Q: What does HSE06-D3(BJ)//r2SCAN+rVV10 give for the ligand transfer F* + Htfac → tfac* + HF (tfac = trifluoroacetylacetonate), which hands tfac to a top Zn atom (originally bonded to 4 F and 1 O) on surface-fluorinated wurtzite ZnO(10$\bar{1}$0), θ(F) = 11.9 nm⁻² (1.34 nm² surface cell) (remark: r2SCAN+rVV10 missed its lab check on barriers; a higher saddle may lie on the way; the barrier may be largely the molecule's release from another site; the surface is metastable, as it has a lower form)?
A: The ΔE‡ relative to the adsorbed state is 0.48 eV, the relative energy of the transition state, with the separated reactants as zero is -0.33 eV, the activation energy of the reverse reaction, measured from the adsorbed products is 0.26 eV and the highest overall barrier between any state and a later state, with the desorption step counted is 0.48 eV.

Q: What does HSE06-D3(BJ)//r2SCAN+rVV10 give for the reaction O-H* + Ti(OEt)4 → O-Ti(OEt)3* + EtOH (first ligand exchange) on hydroxylated α-Al2O3(0001), with 15.3 bridging OH per nm² (1.37 nm² cell) (remark: r2SCAN+rVV10 missed its lab check on barriers)?
A: The transition-state energy above the adsorbed reactants is 0.48 eV, the energy of the activated complex with the isolated reactants taken as zero is -1.24 eV, the reverse barrier height measured from the adsorbed product state is 0.67 eV and the overall barrier height including desorption, max(E$_j$ − E$_i$) over all states i and later states j is 0.79 eV.

Q: What does r2SCAN+rVV10 give for the etch step (*GeH)(*Si)2Si(OH) + HBr(g) → (*GeH)(*Si)SiBr(OH) + *SiH (HBr breaking the Si-Si back bond) on Si0.5Ge0.5(100), with OH on each dimer's Si and H on its Ge, on alternate sides of the row (at a site where one Si atom starts bonded to O at 1.66, Si at 2.35, Si at 2.37, Ge at 2.47 Å, 1.22 nm² cell) (remark: this method missed its lab check on barriers; a lower path may exist; one random arrangement of the alloy; other bonds change too)?
A: The ΔE‡ relative to the adsorbed state is 1.37 eV, the relative energy of the transition state, with the separated reactants as zero is 0.92 eV and the reverse activation barrier, E$_a$,rev is 1.50 eV.

Q: What does HSE06-D3(BJ)//r2SCAN+rVV10 give for the etch step (*N)3Si(NH2) + HF(g) + NH3(g) → (*N)3SiF + NH3(g) + NH3(g) (HF replacing NH2, with NH3 as the proton's relay) on β-Si$_3$N$_4$(10$\bar{1}$0) with NH$_2$ and NH coverages of 4.5 and 4.5 nm⁻² (1.32 nm² surface cell) (remark: r2SCAN+rVV10 missed its lab check on barriers)?
A: The intrinsic activation barrier (referenced to the adsorbed reactants) is 0.90 eV.

Q: What does r2SCAN+rVV10 give for the ligand transfer O* + SiF4 → O-SiF3* + F*, which hands F to a top Ti atom (originally bonded to 5 O) on bare rutile TiO2(110) (1.15 nm² cell) (remark: not checked against measurements; sensitive to the slab's thickness)?
A: The ΔE‡ relative to the adsorbed state is 0.38 eV, the relative energy of the transition state, with the separated reactants as zero is -0.33 eV, the reverse activation barrier, E$_a$,rev is 1.29 eV and the effective barrier, defined as the largest rise from any state to a later state is 0.38 eV.

Q: What does r2SCAN+rVV10 give for the reaction H2O(g) → OH* + H* (dissociative adsorption; OH goes to the In atom and H to the As atom) at a threefold atom at the trench's edge and the dimer atom that it bears (bare In and bare As) on clean β2(2×4) reconstruction of InAs(001) (2.96 nm² surface cell) (remark: this method missed its lab check on barriers)?
A: The transition-state energy relative to the adsorbed state is 1.38 eV, the ΔE‡ measured from the infinitely separated reactants is 0.55 eV and the barrier for the reverse reaction is 0.75 eV.

Q: What does ωB97M-V//r2SCAN+rVV10 give for the reaction AlCH3(g) + H* → AlH(CH3)* (insertion in a surface bond) at a surface Al atom on H-covered AlN(0001) surface (θ_H = 0.75 ML, cell area 1.00 nm²) (remark: not checked against measurements)?
A: The transition-state energy relative to the adsorbed state is 1.58 eV, the ΔE‡ measured from the infinitely separated reactants is -1.37 eV and the barrier for the reverse reaction is 1.31 eV.

Q: What does rev-vdW-DF2//r2SCAN+rVV10 give for the ligand transfer Cl* + Hdmae → dmae* + HCl (dmae = 2-dimethylaminoethoxide), which hands dmae to a top Mg atom (originally bonded to 5 Cl) on MgCl$_2$(10$\bar{1}$4) (1.56 nm² surface cell) (remark: r2SCAN+rVV10 missed its lab check on barriers; a lower path may exist)?
A: The ΔE‡ relative to the adsorbed state is 1.19 eV, the relative energy of the transition state, with the separated reactants as zero is -0.14 eV and the activation energy of the reverse reaction, measured from the adsorbed products is 0.52 eV.

Q: What does HSE06-D3(BJ)//r2SCAN+rVV10 with a CCSD(T) cluster correction give for the etch step (*C)3Si• + HF(g) → (*C)3SiF + H(g) (the dangling bond taking F from HF) on 4H-SiC(0001) slab whose top-layer Si atoms are each capped with a single H (0.98 nm² surface cell) (remark: this method missed its lab check on barriers; a lower path may exist; on the hexagonally stacked one of this polytype's two terraces; semilocal DFT tends to lower or remove radicals' barriers)?
A: The intrinsic activation barrier (referenced to the adsorbed reactants) is 1.12 eV and the transition-state energy minus the sum of the isolated reactant energies is 1.02 eV.

Task: estimate the RPBE//r2SCAN+rVV10 result for the ligand transfer F* + SnCl2 → Cl* + SnFCl, which hands Cl to a top Si atom (originally bonded to 3 O and 1 F) on F-covered α-cristobalite SiO$_2$(101), 4.9 F per nm² (1.63 nm² surface cell) (remark: r2SCAN+rVV10 missed its lab check on barriers; a lower path may exist).
Answer: ΔE‡ relative to the adsorbed state 1.26 eV, relative energy of the transition state, with the separated reactants as zero 1.43 eV, activation energy of the reverse reaction, measured from the adsorbed products 0.55 eV and highest overall barrier between any state and a later state, with the desorption step counted 1.43 eV

Task: estimate the rev-vdW-DF2//r2SCAN+rVV10 result for the etch step (*Ge)3Ge(CH3) + HF(g) → (*Ge)2GeF(CH3) + *GeH (HF breaking the Ge-Ge back bond) on Ge(111) with one H on each top Ge atom (1.25 nm² surface cell) (remark: r2SCAN+rVV10 missed its lab check on barriers).
Answer: ΔE‡ relative to the adsorbed state 1.96 eV, relative energy of the transition state, with the separated reactants as zero 1.81 eV and reverse activation barrier, E$_a$,rev 1.22 eV

Task: estimate the RPBE//r2SCAN+rVV10 result for the reaction O-SiH(NMe2)2* + H2O → O-SiH(NMe2)(OH)* + HNMe2 (co-reactant's ligand exchange; following O-H* + SiH(NMe2)3 → O-SiH(NMe2)2* + HNMe2; the grafted Si is bonded to one O of the surface) on hydroxylated monoclinic HfO$_2$($\bar{1}$11), with 2.3 terminal OH and 2.3 bridging OH per nm² (1.31 nm² supercell) (remark: r2SCAN+rVV10 missed its lab check on barriers; a higher saddle may lie on the way; the barrier may be largely the molecule's release from another site).
Answer: transition-state energy above the adsorbed reactants 1.40 eV and energy of the activated complex with the isolated reactants taken as zero 0.72 eV

Task: estimate the rev-vdW-DF2//r2SCAN+rVV10 result for the etch step (*Si)2(*SiH)Si(NH2) + HBr(g) → (*Si)2SiBr(NH2) + *SiH2 (HBr breaking the Si-Si dimer bond) on Si(100)-(2×1), with one NH2 and one H on each dimer, and every NH2 on the same side of the row (1.18 nm² cell) (remark: r2SCAN+rVV10 missed its lab check on barriers; a higher saddle may lie on the way; a proton is already shared or passed in the adsorbed state).
Answer: intrinsic activation barrier (referenced to the adsorbed reactants) 1.35 eV

Task: estimate the HSE06-D3(BJ)//r2SCAN+rVV10 result for the reaction H2(g) + CH3* → H* + CH4(g) (exchange with a surface group; the molecule's H atom bonds to the surface group's C atom, and the rest of the molecule stays on the surface) at a surface Ga atom on otherwise clean GaP(110) (a neighbouring P bears H, 1.25 nm² cell) (remark: not checked against measurements; a state may be no true minimum).
Answer: transition-state energy above the adsorbed reactants 1.36 eV and overall barrier height including desorption, max(E$_j$ − E$_i$) over all states i and later states j 1.36 eV

Task: estimate the HSE06-D3(BJ)//r2SCAN+rVV10 result for the reaction H2O(g) → OH* + H* (dissociative adsorption; OH goes to the Ga atom and H to the As atom) at the two atoms of one dimer (bare Ga and bare As) on clean (001) surface of GaAs in the c(4×4)α reconstruction (central dimer of the block, 1.28 nm² surface cell) (remark: r2SCAN+rVV10 missed its lab check on barriers).
Answer: transition-state energy relative to the adsorbed state 1.42 eV, ΔE‡ measured from the infinitely separated reactants 0.75 eV and barrier for the reverse reaction 1.01 eV

Q: What does ωB97M-V//r2SCAN+rVV10 give for the reaction H* + H* → H2(g) (recombinative desorption) at two bonded surface atoms (Ga-H and N-H) on otherwise clean (10$\bar{1}$0) surface of GaN subjected to +1.5% strain in the surface plane (1.35 nm² surface cell) (remark: r2SCAN+rVV10 missed its lab check on barriers)?
A: The reaction barrier is 2.64 eV and the reverse reaction barrier relative to the adsorbed product state is 0.82 eV.